Simulation summary

r2SCAN+U gives Sm4Mo4O11 (Pbam) a net magnetisation without the 4f contribution of 0.00 μB per formula unit.